Calculated properties

According to r2SCAN, SrAg2P4O12 (P4/nbm) (at 600 K) has a lattice thermal conductivity of 1.1 W/(m K), an isotopically pure lattice thermal conductivity of 1.1 W/(m K), a lattice thermal conductivity in 100 nm grains of 1.0 W/(m K), a lattice thermal diffusivity of 0.39 mm²/s, an isochoric heat capacity of 2.70 MJ/(m³ K) and a heat capacity weighted anharmonic linewidth percent of frequency of 6.3. According to r²SCAN+U, MgCoGaO₄ (P4₁22, tetragonal) (temperature: 300 K) has a lattice thermal conductivity (a) of 51 W/(m K), a lattice thermal conductivity (b) of 51 W/(m K) and a lattice thermal conductivity (c) of 56 W/(m K).